Q: What does HSE06//r²SCAN+rVV10 give for a lone chlorine adatom on monolayer MoSe2 (remark: the same calculation in r2SCAN+rVV10 missed its lab check on barriers)?
A: The Ed (hopping, easiest direction) is 0.301 eV.

Q: What does CCSD(T)//ωB97X-D3(BJ) give for the vapor-phase ligand metathesis of InCl3 with BBr3 giving InBrCl2 and BBr2Cl (remark: not checked against measurements)?
A: The enthalpy change from reactants to products at 298 K is -27.8 kJ mol⁻¹.

Task: estimate the r2SCAN result for an O atom (bonded to 3 In; 3.85 Å from the defect) at interstitial H (charge +1; as a hydroxyl; nearest metals In at 2.6 Å, Ga at 2.6 Å, In at 2.7 Å, In at 3.1 Å and In at 3.2 Å) in amorphous indium gallium zinc oxide with an atomic ratio of In:Ga:Zn = 2:1:3 (remark: not checked against measurements; a learned potential made the glass; includes a lasting rearrangement of the glass; without the cell's charged background, about 0.2 eV higher per unit of positive charge; with the core hole its sign may differ).
Answer: O 1s binding energy shift without final-state effects, relative to the O average in the defect-free film -0.27 eV and O 1s BE shift (initial state only, same atom, defective minus pristine) -0.03 eV

Task: estimate the RPBE//rev-vdW-DF2 result for SiH3Cl(a) → SiH2Cl(a) + H(a) on Si-terminated Mo3Si(110) predosed to a coverage of 5.9 I atoms/nm² (slab area 1.35 × 10⁻¹⁴ cm² per cell) (remark: not checked against measurements).
Answer: ΔE_rxn (species adsorbed separately) 1.38 eV

Q: What does r²SCAN+rVV10 give for the reaction CH3* + H* → CH4(g) (recombinative desorption) at two neighbouring top atoms (C-CH3 and C-H) on otherwise H-covered diamond(111) (0.88 nm² cell)?
A: The saddle-point distance R(C···H) of the bond formed in the reaction is 1.43 Å, the C-C distance at the transition state (a bond that the reaction breaks) is 3.64 Å, the saddle-point distance R(C···H) of the bond broken in the reaction is 1.30 Å and the transition-state ν_imag (lower bound) is 1403 1/cm.

Task: estimate the HSE06 ΔSCF result for an O atom (bonded to 2 Si at 1.64 Å with an angle of 124°; 2.7 Å from the defect's centre; 3.6 Å into the amorphous SiO2 from the interface) at a Si dangling bond (backed by three O) with added OH (charge 0; 4.5 Å into the amorphous SiO2 from the interface) in a stack of SiO2 on (110) silicon (remark: atoms' shifts narrowly missed their lab check; one small model of the interface).
Answer: oxygen 1s binding energy minus its average over the interior of the amorphous SiO2 lacking the defect 0.14 eV

Q: What does r²SCAN+rVV10 give for the band of the O-H stretch of weakly hydrogen-bonded OH bonded to Si (the higher in wavenumber of 2 such; 3 modes per cell) at the reacting site before the step O-H* + MoCl5 → O-MoCl4* + HCl on α-cristobalite SiO2(101) with 4.9 single silanols per nm² (1.6 nm² cell) (remark: not checked against measurements)?
A: The out-of-plane IR intensity per cell is 13 km/mol.

Q: What does r²SCAN+rVV10 give for an unsupported (101) nanosheet comprising 8 cationic layers of m-Hf0.5Zr0.5O2 (P21/c) (interleaved Hf and Zr planes, top and bottom surfaces each with 3 H2O adsorbed per 41 Å² cell) (remark: not checked against measurements)?
A: The surface stress f along the 5.21 Å cell axis (f > 0 for tension) is 1.23 N/m, the surface stress τ transverse to the 5.21 Å unit-cell edge (τ > 0 tensile) is -1.14 N/m and the shear surface stress abs(f12) (axis 1 along the 5.21 Å lattice vector) is 0.02 N/m.

Task: estimate the HSE06 result for a Ni dopant on an In site (Ni_In) in zinc-blende InP (ground-state structure at each charge state q).
Answer: CTL (0/-1) referenced to the valence band edge, cell volume changed hydrostatically by -1.5% 0.224 eV, CTL (0/-1) referenced to the valence band edge, cell volume changed hydrostatically by +1.5% 0.186 eV, ε(0/-1) − E_VBM at -2% (001) biaxial strain, lowest-energy orientation 0.137 eV, ε(0/-1) − E_VBM at +2% (001) biaxial strain, lowest-energy orientation 0.024 eV, CTL (0/-1) from the valence band edge at -1% strain, [110] uniaxial loading, most favourable orientation 0.149 eV and CTL (0/-1) from the valence band edge at +1% strain, [110] uniaxial loading, most favourable orientation 0.143 eV

Q: What does r2SCAN give for an O atom (bonded to 2 In and 2 Zn at 2.00 to 2.20 Å) in amorphous ternary oxide containing indium and zinc in a mole ratio of 1 to 2 (pristine, quenched model 7) (remark: such values missed their lab check; a learned potential made the glass)?
A: The C_Q (e²qQ/h) of ¹⁷O is -2.75 MHz and the quadrupole asymmetry parameter η is 0.79.

Q: What does HSE06-D3(BJ)//r²SCAN+rVV10 give for the etch step (*Si)2(*SiH)SiH + CF3(g) → (*Si)2(*SiH)Si• + CHF3(g) (CF3• taking H) on Si(100)-(2×1):H with one H per dimer atom (simulation box with 1.18 nm² in-plane area) (remark: this method missed its lab check on barriers; semilocal DFT tends to lower or remove radicals' barriers)?
A: The barrier height ΔE‡ above the adsorbed pre-reaction complex is 0.06 eV, the ΔE‡ measured from the separated reactants is -0.08 eV, the reverse barrier from the adsorbed products is 1.34 eV and the overall reaction barrier, taken as the greatest climb from any state to a later one on the energy profile including desorption is 0.17 eV.

Task: estimate the r²SCAN+rVV10 with HSE06 band edges result for Sc on Mo's site in 3R-MoS2 in R3m (with the pure elements as reservoirs) (remark: not checked against measurements).
Answer: defect formation enthalpy with the Fermi energy at midgap -0.34 eV and stable charge state q at midgap EF -1 e

Task: estimate the PBEsol result for a single Ti atom adsorbed on TiN(111) with a monolayer of NH in the positions the next N layer would occupy (any adsorbate–surface reaction included) (remark: the same calculation in r2SCAN+rVV10 missed its lab check; it reacts with the surface, and a lower structure may well be missing; an idealized termination).
Answer: single-atom adsorption strength relative to the gas-phase atom (higher = more strongly bound) 6.78 eV

Task: estimate the r2SCAN result for interstitial Ca in borosilicate glass at 4 B : 15 Si (EF halfway between the valence and conduction band edges) (remark: not checked against measurements; the glass is a bond-switching model).
Answer: q of the most stable charge state 2 e

Task: estimate the HSE06 on r²SCAN geometries result for a Zn atom (bonded to 4 O; 3.91 Å from the defect) at an O vacancy holding two H (charge +2; as one H on metal and a hydroxyl; the missing O was bonded to 2 In and 2 Zn; nearest metals Zn at 1.9 Å, In at 2.2 Å, In at 2.5 Å, Zn at 2.6 Å and Ga at 3.3 Å) in amorphous indium gallium zinc oxide with an atomic ratio of In:Ga:Zn = 1:1:2 (remark: such values missed their lab check; a learned potential made the glass).
Answer: ⁶⁷Zn quadrupole coupling constant (C_Q) 14.7 MHz

Task: estimate the DD-RSH-CAM result for Cr on Zr's site in ZrSiO4 in I41/amd (remark: less sure for a partly filled d or f shell; the carriers may be the host's own; a charge may not be stable; this method missed its lab check).
Answer: double donor level (+2/+1) above Ev 0.50 eV and double donor level (+2/+1) below Ec 7.50 eV

Q: What does PBEsol ΔSCF on r²SCAN+rVV10 geometries give for an I atom (bonded to Ti, and to Hf of the surface; one of 3 alike) of intact adsorbed TiI4 on hydroxylated monoclinic HfO2(-111) surface (2.3 terminal OH/nm², 2.3 bridging OH/nm²) (at a coverage of 0.76/nm²) (remark: not checked against measurements; a bond of the surface opens)?
A: The core-level I 3d5/2 binding-energy shift (relative to I bonded to Ti in gaseous titanium tetraiodide) is -1.59 eV.

Q: What does transition-state theory on HSE06-D3(BJ)//r²SCAN+rVV10 give for the reaction CH3* → CH2* + H* (decomposition of an adsorbed fragment; the group's H moves to a surface P atom that is three or more bonds from its site, and its C atom bonds to a surface Ga atom that is two bonds from its site) at two bonded surface atoms (Ga-CH3 and P-H) on otherwise adsorbate-free GaP(110) (simulation box cross-sectional area: 1.25 nm2) (remark: r2SCAN+rVV10 missed its lab check on barriers)?
A: The log₁₀[k(400 °C)/s⁻¹] for the barrier-crossing step is -10.0, the log₁₀[k(550 °C)/s⁻¹] for the barrier-crossing step is -5.9 and the log₁₀[k(700 °C)/s⁻¹] for the barrier-crossing step is -3.1.

Task: estimate the LAK on r²SCAN geometries result for an O atom (bonded to 1 In and 3 Zn; 2.77 Å from the defect) at an O vacancy holding two H (charge 0; as two H on metals; the missing O was bonded to 1 In and 3 Zn; nearest metals In at 2.0 Å, Zn at 2.1 Å, Zn at 2.1 Å, Zn at 2.3 Å and In at 3.3 Å) in amorphous ternary oxide containing indium and zinc in a mole ratio of 1 to 3 (remark: such values missed their lab check; a learned potential made the glass).
Answer: C_Q (e²qQ/h) of ¹⁷O 4.48 MHz

Task: estimate the r2SCAN result for a Mn dopant on a Rh site (Mn_Rh) in RhSi in Pnma.
Answer: Mn Bader charge 0.55 e, μ(Mn) 2.97 Bohr magnetons, relaxation volume 0.2 Å3, d_min(Mn-Si) 2.43 Å and d_min(Mn-Rh) 2.75 Å

Task: estimate the HISS result for O_i near the a-SiO2/a-InGaZnO4 interface (4.7 Å from interface 1 inside amorphous InGaZnO4, coordinated by 1 Ga + 1 In + 1 O in the +2 charge state and by 2 Ga + 2 In in the -2 state) (remark: one site in one model; the defect moves or rebonds away from this site; its depth differs with its charge; the same calculation in HSE06 missed its lab check).
Answer: (+2/0) charge transition level above the a-InGaZnO4 VBM 1.37 eV

Task: estimate the scalar-relativistic LDA result for an isolated pair of neutral Lu atoms (lowest electronic state found, head-on collision, by centre-of-mass energy) (remark: not checked against measurements).
Answer: turning-point distance for a collision energy of 1000 eV 0.744 Å and turning-point distance for a collision energy of 3000 eV 0.566 Å

Q: What does DD-PBE0 on HSE06 geometries give for a Ni dopant on a Zr site (Ni_Zr) in m-O2Zr (charge +2, spin 1, about C1 symmetry, nucleus: Ni with 6 O at 1.84 to 2.00 Å, part of the defect, 1.92 Å from the atom with the most spin) (remark: transition-metal guests' couplings missed their lab check; a lower, rearranged state exists; the orbital term is left out, and may be large)?
A: The dipolar hyperfine parameter T for ⁶¹Ni (A∥ = A_iso + 2T) is 0.89 MHz.

Q: What does TASK give for H_i near the SiO2/4H-SiC(1-100) interface (d = 1.8 Å from interface 2 into a-SiO2, bonding: 1 O (q = +1), 1 O (q = -1)) (remark: one site in one model; shallow levels aren't counted; involves a charge that breaks a bond of the interface's own; the H stays a proton, with its electrons on the stack's own atoms)?
A: The trap charge state in equilibrium with EF at Ev of 4H-SiC is 1 e and the q at EF = E_CBM (4H-SiC) is -1 e.